1. Ga dangling bond with three N back-bonds and added SH near the Si₃N₄ interface on the polar faces of GaN, 0.6 Å inside GaN from interface 1, Si₃N₄/GaN on the (0001) Ga face: HISS (remark: one site in one model; the site was built around H, so may be tight; a lower structure may be missing; not checked against measurements) passivation reaction energy (negative if exothermic) exchanging atoms with orthorhombic S8 and H2 molecules (Fermi level at mid-gap of GaN) 0.67 eV, H₂S-based passivation reaction energy with 1/2 H₂ by-product (negative if exothermic), Fermi energy at mid-gap of GaN 1.17 eV
2. monoclinic hafnium oxide, Ca_{Hf}–Nb_{Hf} complex, charge 0, spin 1/2, about C1 symmetry, nucleus: Hf with 7 O at 2.04 to 2.25 Å, 3.79 Å from the atom with the most spin: DD-PBE0 on HSE06 geometries (remark: this charge is never the stable one) net unpaired spin inside the atomic Voronoi polyhedron -0.001 electrons
3. the reaction Ti(N(CH3)2)2Cl2* → Ti(N(CH3)2)2Cl* + Cl* on Si/Ti-terminated C54-TiSi2(131) (axes a < b < c): optB88-vdW//rev-vdW-DF2 (remark: the same calculation in rev-vdW-DF2 missed its lab check; the saddle has no imaginary mode on a rigid slab; it probably has a faster way to split) energy barrier for the surface reaction from the adsorbed initial state 0.49 eV, transition-state energy relative to the gas-phase reactant -2.84 eV
4. Si(110) covered with hydrogen except at the reacting site, band of the wag of SiH2 bonded to Ge and Si (one mode per cell) at the reacting site after the step Si2H6(g) → Si2H5* + H* (at two bonded surface atoms (bare Si and bare Ge)), A_cell = 1.3 nm²: PBEsol (remark: not checked against measurements; the product may have lower forms) integrated IR absorption intensity per cell, polarised along the surface normal 59 km/mol
5. cubic aluminum antimonide (AlSb) (F-43m), Al primary knock-on atom (PKA), 15.7 eV PKA bonded to 4 Sb, 144-atom supercell, 0 K, recoil along [1 1 0.17], 28° from the direction to a bonded neighbor, impact parameter 0.5 Å relative to the Al atom 4.3 Å ahead, single trajectory: r2SCAN molecular dynamics E_kin of the PKA at 3.19 fs 15.17 eV, E_kin of the PKA at 5.37 fs 14.06 eV, E_kin of the PKA at 7.65 fs 12.15 eV, E_kin of the PKA at 11.5 fs 8.20 eV, E_kin of the PKA at 16.16 fs 6.92 eV, E_kin of the PKA at 24.92 fs 9.56 eV
6. gaseous GeF(dmamp), name: (1-dimethylamino-2-methyl-2-propoxo)fluorogermanium: binary-encounter-Bethe (BEB) theory on G0W0 levels//ωB97X-D3(BJ) (remark: not checked against measurements) energy of the electron-impact ionisation cross-section maximum 78 eV
7. amorphous In-Zn oxide (In:Zn = 1:2), O atom (bonded to 2 In and 1 Zn at 2.03 to 2.13 Å), defect-free, quenched sample 6: HSE06 on r2SCAN geometries (remark: such values missed their lab check; a learned potential made the glass) ¹⁷O C_Q -4.36 MHz
8. clean (11-20)-oriented InN surface, reaction SiH4(g) → SiH3* + H* (dissociative adsorption; SiH3 goes to the N atom and H to the In atom) at two bonded surface atoms (bare In and bare N), lateral cell area of 1.40 nm²: ωB97M-V//r2SCAN+rVV10 (remark: not checked against measurements) energy of the product relative to the separated reactants -2.32 eV
9. transition state of the gas-phase oxidative addition Rh(Me-amd)(CO) + H2S → RhH(Me-amd)(SH)(CO), singlet path, step 2 of 2; Me-amd: N,N'-dimethylacetamidinate: ωB97X-D3(BJ) imag. freq. (abs. value) 515 cm-1, total Hirshfeld charge of the reactant 1 fragment 0.11 e
10. gallium phosphide (GaP), point defect Gaᵢ, total spin moment of 0 μB in the +1 charge state and 1 μB in the 0 charge state: HSE06 (remark: one charge is never the lowest (negative U); one vibration describes it poorly; from an extrapolated curve; such barriers missed their lab check, and real ones can be far lower) classical electron capture barrier at charge +1 from the configuration coordinate diagram 0.24 eV, nonradiative electron capture barrier in the Marcus approximation, charge state +1 before capture 0.13 eV
11. bare GaAs(110), N atom (in FN; bonded to F, and to As and Ga of the surface) of reacted NF3 (split into FN (on As and Ga) and 2 × F (on Ga)), coverage 0.74 per nm²: r2SCAN on r2SCAN+rVV10 geometries (remark: other products may be lower; less sure, as electrons probably drifted into a level that the hole pulls down) Bader atomic charge q(N) in the core-hole final state, hole charge counted -0.60 e, Bader electrons gained by the adsorbate upon core-hole creation (overestimates the charge transfer) 0.83
12. aqueous cleavage of the Si-Si bond of SiH-Si at a corner of a ten-atom cage cut from silicon and capped with H, as on a (111) face (a cluster model of silicon) by F⁻ with NH4⁺, direct mechanism with no adduct intermediate, 3 additional explicit waters, preformed etchant complex at 1 mol/L: ωB97M-V/C-PCM//B3LYP-D4 (remark: this method missed its lab check; rough, as its top isn't a saddle; B3LYP-D4 and ωB97M-V disagree, so the saddle may be misplaced) ΔG‡(25 °C, largest rise from reactants or any earlier minimum) 111.8 kJ/mol, base-10 logarithm of the per-bond Eyring rate in s⁻¹ at 25 °C and a pre-associated etchant concentration of 1 mol L⁻¹ -6.8
13. a parallel bilayer of MgCl2 on PtS2 sliding from AbC AbC to AbC BcA stacking, sites lettered from the bottom, anions in capitals, strained to a common lattice: r2SCAN+rVV10 (remark: not checked against measurements) a 3.554 Å, biaxial strain ε applied to the PtS₂ layer 0.75 %, biaxial strain ε applied to the MgCl₂ layer -1.63 %, change in the potential step ΔV = V(vacuum above) − V(vacuum below) -66.6 mV, out-of-plane 2D switchable polarisation (magnitude of ΔPz/2) 0.295 pC/m, interlayer binding energy (in AbC BcA stacking) 13.75 meV/Å²
14. N₂H₄ adsorbate on Ru(10-15) predosed with 1.2 dmbd per square nanometre, 1.69 nm² cell, dmbd: 2,3-dimethylbutadiene: optB88-vdW//rev-vdW-DF2 (remark: the same calculation in rev-vdW-DF2 missed its lab check on clean surfaces; the clean surface's cell may differ in width) adsorption energy relative to that on the clean surface (positive = destabilized) 0.16 eV
15. GaEt3 adsorbed on fluorinated anatase TiO2(101), with 5.2 terminal F and 5.2 bridging F per nm², intact molecule, surface coverage 0.86 nm^-2: r2SCAN+rVV10 (remark: not checked against measurements; partly dissociated, with a bond stretched by over 18%; the gap nearly closes, so it's sensitive to the cell and method) electronic adsorption energy ΔE_ads, exothermic negative -1.10 eV
16. gas-phase ion-pair formation e⁻ + MoCpCl(CO) → MoCl(CO)⁺ + Cp⁻ + e⁻: CCSD(T)//ωB97X-D3(BJ) (remark: not checked against measurements; some of this molecule's thresholds have a large triples correction) thermochemical onset at 0 K 10.21 eV
17. gaseous BH2(CO), name: carbonyldihydridoboron: G0W0@ωB97X-D3(BJ)//ωB97X-D3(BJ) (remark: not checked against measurements) IE of occupied level 1, numbered from the top with degenerate levels merged 9.0 eV, IE of occupied level 2, numbered from the top with degenerate levels merged 13.3 eV, IE of occupied level 3, numbered from the top with degenerate levels merged 14.8 eV, IE of occupied level 4, numbered from the top with degenerate levels merged 15.8 eV, IE of occupied level 5, numbered from the top with degenerate levels merged 16.5 eV, IE of occupied level 6, numbered from the top with degenerate levels merged 16.8 eV
18. HfZrO4 (Pc), N on O's site next to Y on Zr's site, polar orthorhombic phase, Hf and Zr in alternate (001) planes, charge +1, spin 1/2, on the O site with 2 Hf and 1 Zr at a mean 2.11 Å, about C1 symmetry, nucleus: O with 2 Hf at 2.06 to 2.24 Å, 1 Zr at 2.15 Å and 1 Y at 2.34 Å, 2.77 Å from the atom with the most spin: r2SCAN on HSE06 geometries e²qQ/h for ¹⁷O 1.26 MHz, net unpaired spin inside the atomic Voronoi polyhedron 0.010 electrons
19. bond-switch-generated a-SiO₂ of normal density, reaction Si-O + HBr → Si-Br + H-O of one molecule with one Si-O bond, one site chosen for a low-lying TS, d(Si–O) = 1.62 Å, ∠Si–O–Si = 122°, 4 O on the attacked Si, 2 Si on the leaving O: PBE0-D3(BJ) on r2SCAN+rVV10 geometries (remark: the same calculation in r2SCAN+rVV10 missed its lab check on reaction energies; the glass is a bond-switching model; the attacked bond doesn't fully break) ΔE_rxn (vs. free molecule + empty glass, negative = favourable) 0.33 eV
20. amorphous indium-zinc oxide (1:1 In:Zn), In atom (bonded to 6 O; 3.66 Å from the defect) at an O vacancy (charge 0; the missing O was bonded to 2 In and 2 Zn; nearest metals In at 1.7 Å, In at 2.0 Å, Zn at 2.1 Å, Zn at 2.5 Å and In at 3.6 Å): HSE06 on r2SCAN geometries (remark: such values missed their lab check, which had only other elements; a learned potential made the glass) quadrupole coupling constant C_Q of ¹¹⁵In 29 MHz
21. amorphous indium-zinc oxide (5:1 In:Zn), Zn atom (bonded to 4 O; to 5 O without the defect; 2.55 Å from the defect) at interstitial H (charge -1; as a hydroxyl; nearest metals Zn at 2.5 Å, In at 2.7 Å, In at 2.9 Å, In at 2.9 Å and In at 3.1 Å): HSE06 on r2SCAN geometries (remark: such values missed their lab check; a learned potential made the glass; it may ionize in a larger cell; metals trap two of the electrons, and in HSE06 such forms are almost never as stable as charge +1; includes a lasting rearrangement of the glass) electric quadrupole interaction constant C_Q(⁶⁷Zn) -22.5 MHz
22. bare Mo(110), band of the C-C stretch of CH bonded to two C and Mo (mixed with the bend of CH bonded to two C and two Mo; C-C stretch of CH bonded to two C and two Mo; the 2nd highest in wavenumber of 3 such; one mode per cell) at the reacting site after the step C5H5* → C5H4* + H* (earlier: Cp is adsorbed alone), 1.1 nm² cell: rev-vdW-DF2 (remark: the product may have lower forms) d_avg of the bonds involved in the stretching mode 1.439 Å
23. reaction Ni(CH3CH(CH2)CH3)(tmeda)Cl* → Ni(CH3C(CH2)CH3)(tmeda)Cl* + H* on Al-terminated Ni2Al3(10-11), tmeda: tetramethylethylenediamine: harmonic transition-state theory on RPBE//rev-vdW-DF2 (remark: a pose with a barely broken bond is lower; further bonds break past the saddle) common logarithm of the rate constant of the back reaction in s⁻¹ per site, at 300 °C and unit coverages 1.7
24. NH₂- and H-covered (10-10) face of GaN (one NH₂ on each topmost gallium, one H on each topmost nitrogen), etch step *Ga + *NH + HF(g) + HF(g) → *Ga-F + *NH-H + HF(g) (HF splitting its H-F bond over Ga and NH, with a second HF as the proton's relay), 0.99 nm² slab model: r2SCAN+rVV10 (remark: other bonds change too; the saddle covers only a later part of the step; the saddle may be that of another motion; charges from the smooth valence density) q_Bader(reacting Ga) at the TS 1.63 e, q_Bader(reacting N) at the TS -1.56 e
25. amorphous form of Ga₂O₃, Ga atom (bonded to 5 O at 1.90 to 2.03 Å), defect-free quenched configuration #6: HSE06 on r2SCAN geometries (remark: such values missed their lab check; a learned potential made the glass) ⁷¹Ga quadrupole coupling constant (C_Q) 15.9 MHz
26. the aqueous cleavage of the Si-Ge bond of SiH(GeH3)(OH)-GeH3 (a cluster model of SiGe) by NH2O⁻, 3 further explicit waters, etchant at 1 mol/L, associative path: LC-ωPBE-D3(BJ)/SMD//B3LYP-D4 (remark: this method missed its lab check; the change with temperature is unreliable; ωB97M-V's barriers for Ge and SiGe are far above those from measured etch rates) per-bond log10 TST rate (rate in s⁻¹) for 1 M etchant at T = 80 °C 6.7
27. HfF₄ in amorphous form, ligand transfer F* + Al(C2H5)3 → C2H5* + AlF(C2H5)2, which hands C2H5 to a top Hf atom (originally bonded to 6 F), A = 1.39 nm² per surface cell: rev-vdW-DF2//r2SCAN+rVV10 (remark: not checked against measurements; one site of one small amorphous model) E(most strongly bound state found) − E(separated reactants) -1.53 eV, reaction energy from the most strongly bound state found to the separated products 1.70 eV
28. V_O defect in the vicinity of the interface between a-Al₂O₃ and the (001) surface of SnO, at a depth of 3.8 Å in amorphous Al₂O₃ from interface 2, 3-fold coordinated by Al: HSE06+D3(BJ) (remark: one site in one model; one charge is only metastable; a nearby site is lower; a lower state of another sort isn't counted; not converged with the cell's size; a lower structure may be missing; this method missed its lab check) (+2/+1) charge transition level above the VBM of SnO -1.04 eV, CTL (+2/+1) depth below the SnO CBM 1.28 eV, thermodynamic charge-state transition energy (+2/+1) measured from the valence band top of amorphous Al₂O₃ 2.32 eV, trap depth below the conduction band of amorphous Al₂O₃, +2/+1 transition 3.11 eV
29. amorphous gallium-zinc oxide (1:1 Ga:Zn), O atom (bonded to 3 Ga; 2.12 Å from the defect) at an O vacancy (charge +2; the missing O was bonded to 2 Ga and 1 Zn; nearest metals Ga at 2.0 Å, Ga at 2.1 Å, Zn at 2.5 Å, Ga at 3.3 Å and Ga at 3.4 Å): HSE06 on r2SCAN geometries (remark: such values missed their lab check; a learned potential made the glass) ¹⁷O C_Q 6.02 MHz
30. MgAl2O4 spinel (Fd-3m), Gd on Al's site: DD-RSH-CAM (remark: the host's gap may be too wide; the carriers may be the host's own; 4f levels left out) charge-state transition level (1+/0) referenced to the VBM 1.53 eV, charge-state transition level (1+/0) under the CBM 7.71 eV, charge-state transition level (0/1-) referenced to the VBM 8.67 eV, charge-state transition level (0/1-) under the CBM 0.56 eV
31. amorphous In-Ga-Zn oxide (In:Ga:Zn = 2:3:1), O atom (neighbours In at 2.05 Å (which has 4 O), In at 2.08 Å (5 O), In at 2.11 Å (5 O)), defect-free, quenched sample 7, 1 eV broadening, energy scale calibrated to ZnO's measured peak: LAK with a full core hole on r2SCAN geometries (remark: not checked against measurements; a learned potential made the glass) O K-edge absorption cross section at the 1st of 3 peaks 0.81 Mb, O K-edge XANES peak height (absolute cross section, 2nd of 3 peaks) 0.95 Mb, σ_abs at the 3rd of 3 O K-edge peaks 0.83 Mb
32. bare diamond(100), with symmetric dimers (2×1), N atom (bonded to 2 C) of intact adsorbed pyridine, coverage 0.99 per nm²: r2SCAN on r2SCAN+rVV10 geometries ground-state Bader charge of N -1.21 e